Simulation summary

PBEsol on HSE06 geometries gives silicon on the lanthanum site next to yttrium on the lanthanum site in A-type lanthanum oxide (charge 0, spin 1/2, about Cs symmetry, nucleus: La with 7 O at 2.35 to 2.75 Å, 6.64 Å from the atom with the most spin, mean of 2 alike) (remark: this charge is never the stable one; the isotropic part lacks core polarization) an isotropic HFCC for lanthanum-139 of 14.8 MHz and an anisotropic ¹³⁹La hyperfine coupling constant b (A∥ = a + 2b) of -0.23 MHz.